First-principles data

With r2SCAN, we obtain for Au1 Ni1 Pd2 Sn2 (P3m1) a density of states within about 0.2 eV of the Fermi energy of 0.335 states/eV per atom. Calculations on HfInTe2 (R-3m) with PBEsol yield a density of states within about 0.2 eV of the Fermi energy of 0.540 states/eV per atom and a mean Fermi velocity ⟨v_F⟩ of 6.281 10⁵ m/s. With PBEsol, we obtain for B2 Co3 Pd1 (Fmm2) a density of states within about 0.2 eV of the Fermi energy of 1.166 states/eV per atom, a spin polarization near the Fermi level of -55.81 % and a largest on-site spin moment of 0.914 Bohr magnetons. Calculations on As3 Au1 Ca2 Cu4 (P-4m2) with v2-sregTM yield a density of states within about 0.2 eV of the Fermi energy of 0.312 states/eV per atom.